Calculated properties

crystal & symmetry & case & measured & functional & remark & result \\
\hline
alpha-tin(II) oxide & - & neutral native Sn interstitial, supercell of 32 atoms, under oxygen-rich conditions & - & r2SCAN+D3(BJ) & doubtful: it includes the strain energy of another functional's geometry & formation energy 7.15 eV \\
ZnTe & P6422 & (10-10) surface, 6.2 Å film & ZnTe (phase not stated): ionisation energy = 5.76 eV (photothreshold) & DFT (PBEsol) & - & ionization energy 4.74 eV \\
hcp metallic silver & P6$_{3}$/mmc & neutral native Ag interstitial, biaxially strained by -0.75% in the (0001) plane, supercell of 36 atoms, pure-element chemical potentials & - & EAM (force field) & - & formation energy 3.24 eV \\
monoclinic Al$_{3}$InMgO$_{8}$Zn & Cm & - & - & HSE06+D3(BJ)-ATM & - & calculated band gap 4.23 eV \\
trigonal Ga$_{4}$SSe$_{2}$Te & P3m1 & neutral Te antisite on the S site, cell size N$_{atoms}$ = 32 & - & PBE+D3(BJ) & - & mean outward shift of the defect site's first shell of neighbours 0.106 Å; largest shift of a host atom 0.107 Å \\
tetragonal Au$_{2}$Cu$_{5}$Pd & P4/mmm & Mg replacing Au (next to 8 Cu and 4 Pd), substitution level 1/8 & - & r2SCAN meta-GGA & - & density of states within about 0.4 eV of the Fermi level 0.272 states/eV per atom \\
monoclinic MoS$_{7}$TeW$_{3}$ & Cm & free-standing 2D crystal, number of layers: 1 & - & PBE+D3(BJ) & doubtful & electron affinity 3.52 eV \\
tetragonal BeO (beryllium monoxide) & P4$_{2}$/mnm & (0 0 1) face, 4.0 Å thick & bulk BeO (P63mc): band gap = 10.5 eV (300 K, average over anisotropy) & HSEsol & - & calculated smallest direct gap 6.361 eV \\
orthorhombic ordered WGe$_{0.5}$Si$_{1.5}$ & Amm2 & - & - & PET-OMAD-S (machine-learned potential) & without LO-TO splitting & highest zone-center phonon frequency 403 cm-1 \\
YRu3B2 & P6/mmm & P substituting for B, 8.33% P & - & r2SCAN meta-GGA & - & density of states within about 0.4 eV of the Fermi level 0.586 states/eV per atom \\
tetragonal Ga$_{2}$GeLi$_{2}$Si & P-4m2 & - & - & DFT-LDA & doubtful: it includes the strain energy of another functional's geometry & energy of mixing from LiGaSi and LiGaGe in the F-43m structure 1.598 meV/atom \\
Zr4AuP & P4/mcc & - & - & DFT (PBEsol) & - & density of states within about 0.4 eV of the Fermi level 0.812 states/eV per atom; shear modulus (Hill average) 62.56 GPa; Young's modulus (Hill average) 163.3 GPa; elastic constant C11 213.3 GPa; elastic constant C12 114.7 GPa; elastic constant C13 101.6 GPa \\